Q: What does ωB97X-D3(BJ) give for the gas-phase formation of Ga(C2H5)2(CH3) and Zn(C2H5)(CH3) from Ga(C2H5)(CH3)2 and Zn(C2H5)2 via ligand exchange?
A: The r(Ga–C) of the reacting bond in the first reactant is 1.97 angstrom, the Mayer bond order of the first reactant's reacting gallium–carbon bond is 1.04, the Hirshfeld partial charge on the Ga atom of the first reactant is 0.51 e, the reacting Zn-C bond distance in reactant 2 is 1.96 angstrom, the Mayer bond index for the Zn-C bond that reacts in the second reactant is 0.97 and the Hirshfeld atomic charge q(Zn) in the second reactant is 0.48 e.